Simulation summary

Task: estimate the DFT-PBE result for cubic strontium tin oxide in No. 221.
Answer: shear modulus (Hill average) 89.42 GPa, Young's modulus (Hill average) 222.3 GPa, elastic constant C11 279.5 GPa, elastic constant C12 76.74 GPa and elastic constant C44 82.24 GPa